DFT results

1. gaseous TaCl4(StBu)⁺, doublet, cation of: (tert-butanethiolato)tetrachlorotantalum: ωB97X-D3(BJ) Hirshfeld atomic charge of Ta 0.61 e, least positive Hirshfeld partial charge among the chlorine atoms -0.06 e, most positive chlorine Hirshfeld atomic charge 0.03 e, Hirshfeld charge on the tert-butanethiolato ligand 0.48 e, Hirshfeld spin population ρ_spin(Ta) 0.00, lowest Hirshfeld spin population on a single Cl atom 0.00
2. CC(CF₃)O/Rh(211): r2SCAN+rVV10//rev-vdW-DF2 (remark: the same calculation in rev-vdW-DF2 missed its lab check; the slab's lower magnetic state isn't used) formation energy ΔE_f with respect to gaseous CH₄, H₂O, HF and H₂ 4.63 eV
3. amorphous SiO₂ surface with an OH density of 4.1 nm⁻², tetrakis(dimethylamido)hafnium adsorbed on a full inhibitor layer of trimethoxy(phenyl)silane (bound by SiPh(OMe)3 + H* → SiC8H11O2* + CH4O; 2.1 per nm²), 1.45 nm² surface unit cell: ωB97M-V//r2SCAN+rVV10 (remark: not checked against measurements; one patch of a glass that a learned potential made; the slab has a lower form) molecular E_ads, negative for exothermic adsorption -0.94 eV
4. amorphous-phase InGaZnO₄, In atom (bonded to 6 O; 3.60 Å from the defect) at an O vacancy holding two H (charge +2; as one H on metal and a hydroxyl; the missing O was bonded to 2 Ga and 1 Zn; nearest metals Ga at 1.8 Å, Ga at 1.9 Å, Zn at 2.5 Å, Zn at 3.9 Å and Ga at 3.9 Å): LAK on r2SCAN geometries (remark: such values missed their lab check, which had only other elements; a learned potential made the glass) C_Q (e²qQ/h) of ¹¹⁵In -122 MHz
5. Mo (Im3̄m), free-standing [100] nanowire (d = 0.75 nm), periodic cell containing 9 atoms: r2SCAN meta-GGA (remark: this method missed its lab check on elements' work functions; magnetic here, unlike the bulk, perhaps spuriously) Φ 3.95 eV
6. clean TiN(100) surface, reaction Mo(MeCp)(CO)2(NO) → O* + C8H7MoNO2* (Mo(MeCp)(CO)2(NO) = dicarbonyl(methylcyclopentadienyl)(nitrosyl)molybdenum) at a full inhibitor layer of bis(dimethylamino)dimethylsilane (bound by SiMe2(NMe2)2 → SiC4H12N* + C2H6N*; 1.1 per nm²), less one molecule per cell,, 1.78 nm² surface unit cell, gas-phase pressure of 10 Pa: transition-state theory on rev-vdW-DF2//r2SCAN+rVV10 (remark: not checked against measurements; an unconfirmed saddle; its electronic state is in doubt; with estimated vibrations) Arrhenius activation energy of the surface reaction starting from the adsorbed state at 250 °C 0.64 eV, log10 of the surface reaction rate constant relative to the adsorbed state, k in s⁻¹, T = 250 °C 7.0, log k_b (base 10, backward reaction, s⁻¹) at 250 °C 3.6, log10 γ (γ = reaction probability per collision) at 250 °C 0.0
7. β-Ga2O3 (C2/m) with Cl on 2.78% of the O sites (1.6×10²¹ cm⁻³), periodic array of neutral dopants, site beside 3 Ga (1 of them tetrahedral), at the undoped r2SCAN lattice, site symmetry m, no spin-orbit coupling: HSE06 on r2SCAN geometries (remark: not checked against measurements) number of free electrons per dopant atom 1, calculated host bandgap before doping 4.149 eV
8. non-crystalline SiC hydrogenated to 42 at.% H (cell formula Si₄₀C₄₄H₆₀), reaction Si-Si + HCl → Si-Cl + H-Si of one molecule with one Si-Si bond, one 2.28 Å bond screened for low saddle-point energy, nearest neighbours 2 C plus 2 Si for the attacked Si and 3 C plus 1 Si for the leaving Si, whose remaining bonds lie 103°, 112° and 117° from this one: transition-state theory on r2SCAN+rVV10 (remark: not checked against measurements; the glass is a bond-switching model; other bonds change too; may be several orders of magnitude too high; no tunnelling or back reaction) log10(k/s⁻¹) at 25 °C, with the molecule already next to the bond -2.6, log10 of the rate in s⁻¹, normalized per bond, at the equilibrium gas loading for 1 bar and 25 °C -13.7
9. hcp Ru(0001) / Pd3Si-terminated Fe2P-type Pd2Si(0001) junction, written bottom/top, 16:3 surface unit cells matched, mismatch strain up to 1.8%, each crystal twisted by 21° from the previous one (close-packed rows): r2SCAN meta-GGA (remark: an idealized interface) net Bader charge of the lower Ru normalized to interface area -0.4 e/nm², Q_Bader/A of the upper Pd₂Si 0.4 e/nm²
10. one hafnium atom on free-standing monolayer 1H-MoS₂ with a vacancy of one molybdenum and all its six sulfur neighbours, adatom at its binding site: r2SCAN+rVV10 (remark: this method missed its lab check) out-of-plane distance from the center plane of the sheet 0.87 Å
11. SiHF3 adsorbed on Ru(0001): optB88-vdW//rev-vdW-DF2 (remark: the same calculation in rev-vdW-DF2 missed its lab check on binding energies) harmonic-oscillator adsorption free energy at 10 Pa, 200 °C 0.80 eV, harmonic-oscillator adsorption free energy at 10 Pa, 300 °C 1.02 eV, harmonic-oscillator adsorption free energy at 10 Pa, 400 °C 1.22 eV
12. Co(0001) surface reaction Cp + O → cyclo[CCHCHCHCH] + OH (all species adsorbed): harmonic transition-state theory on rev-vdW-DF2 (remark: this method missed its lab check on barriers) common logarithm of the rate constant of the forward reaction in s⁻¹ per site, at 200 °C and unit coverages -0.5, common logarithm of the rate constant of the forward reaction in s⁻¹ per site, at 300 °C and unit coverages 1.8, common logarithm of the rate constant of the forward reaction in s⁻¹ per site, at 400 °C and unit coverages 3.5, log10 of the site-normalized backward rate constant in s⁻¹ at unit coverages, 300 °C 9.4
13. RhH(acac)(CH₃) formation from Rh(acac) and CH₄ via gas-phase oxidative addition, acac: acetylacetonate: CCSD(T)//ωB97X-D3(BJ) (remark: the same calculation in ωB97M-V missed its lab check on transition metals' reaction enthalpies; a ground state's spin is unsure) ΔH_r(T = 298 K) -53.9 kJ mol⁻¹
14. hydroxylated α-Al₂O₃(0001) (15.3 nm⁻² bridging OH) with 2.9 nm⁻² adsorbed HF, removal of one surface atom as H2O(g), surface unit cell of 1.37 nm²: HSE06//r2SCAN+rVV10 (remark: not checked against measurements; a rebuilt layer, which a real surface needn't reach; an upper bound) ΔE_removal at the most favorable site found, with any ligands drawn from the surface 0.50 eV
15. gas-phase reaction cyclo[C(CH2CH3)(SiI3)CHCHCHCH] → EtCp + SiI3: a collision-limit estimate on r2SCAN-D4//PBE0-D3(BJ) with Lindemann falloff (remark: not checked against measurements) log10 of the upper limit to the rate constant in s⁻¹ at 300 °C in 100 Pa of N₂ 0.0
16. an isolated pair of neutral H and Nb atoms, lowest electronic state found, relative to the separate atoms: scalar-relativistic PBE0 (remark: not checked against measurements) V(r = 1.2 Å) 1.193 eV, V(r = 1.3 Å) -0.425 eV, V(r = 1.4 Å) -1.466 eV
17. the aqueous cleavage of the B-N bond of B(OH)2-NHSiH3 (a cluster model of SiBN) by acid hydrolysis with H3O⁺, 3 further explicit waters, etchant at 1 mol/L, associative path: ωB97M-V/SMD//B3LYP-D4 (remark: this method missed its lab check; in ωB97M-V/SMD it lies below a neighboring minimum, so is no barrier from that side) Gibbs free energy change from the isolated reactants to the second transition state (hydrogen transfer) at 25 °C 26.6 kJ mol⁻¹
18. Ti(N(CH3)2)Cl2 adsorbed on Si-terminated C54-TiSi2(111) precovered with 17.6 Si per nm², 1.36 nm² surface supercell: RPBE//rev-vdW-DF2 (remark: the same calculation in rev-vdW-DF2 missed its lab check on clean surfaces; the surface itself rearranges; the layer rearranges into a lower form than its reference; the layer has a lower arrangement that the search missed; the search may have missed a lower arrangement of the layer) formation energy relative to Ti(s), CH₄(g), NH₃(g), HCl(g) and H₂(g) -1.01 eV, ΔΔE_ads vs. clean surface (positive = weaker binding) 0.04 eV
19. gaseous Te(OH)⁻, anion of: hydroxotellurium: ωB97M-V//ωB97X-D3(BJ) spin multiplicity of the ground state 1
20. wurtzite-type AlN containing Hf at 6.25% of cation sites and charge-balancing cation vacancies at 2.08% of cation sites, (0001)-oriented film at -3% biaxial strain, single Al₄₄Hf₃N₄₈ special quasirandom structure: DFT-LDA (remark: not checked against measurements) longitudinal sound velocity v_33^D 10.07 km s⁻¹
21. amorphous In-Ga-Zn-O (In:Ga:Zn = 5:1:6), O atom (bonded to 2 In and 2 Zn; 3.27 Å from the defect) at interstitial H (charge -1; as H on metal; nearest metals In at 1.9 Å, Zn at 1.9 Å, Zn at 3.0 Å, In at 3.1 Å and In at 3.3 Å): HSE06 on r2SCAN geometries (remark: such values missed their lab check; a learned potential made the glass; usually not the lowest form at this charge) oxygen-17 quadrupolar coupling C_Q 2.66 MHz
22. AlH2F adsorbed on Al/Ir-terminated IrAl(110): r2SCAN+rVV10//rev-vdW-DF2 (remark: the same calculation in rev-vdW-DF2 missed its lab check on binding energies; a bond is so stretched that an adsorbate may be little more than its pieces) harmonic-oscillator adsorption free energy at 10 Pa, 200 °C -2.91 eV, harmonic-oscillator adsorption free energy at 10 Pa, 300 °C -2.66 eV, harmonic-oscillator adsorption free energy at 10 Pa, 400 °C -2.42 eV
23. clean In₂O₃(111), bixbyite (D5_3) structure, reaction In* + 3 HCl(g) + CH3CN(g) → In vacancy holding 3 H + InCl3(CH3CN)(g) at a top In atom (originally bonded to 5 O), surface unit cell of 1.78 nm²: ωB97M-V//r2SCAN+rVV10 (remark: not checked against measurements; the last uptake includes an O atom's return to its site) overall reaction energy per removed atom -2.27 eV
24. MeCHO adsorbed on W(110), with half a layer of O in threefold hollows (2×1), molecular adsorption, coverage 0.88 nm⁻²: r2SCAN+rVV10 shortest C_ads–W_surf bond distance 2.25 Å, shortest O_ads–W_surf bond distance 2.08 Å, largest Δr(C–O) upon adsorption 0.267 Å, largest Δr(C–H) upon adsorption -0.020 Å, largest C-C bond length change, adsorbed minus free molecule 0.017 Å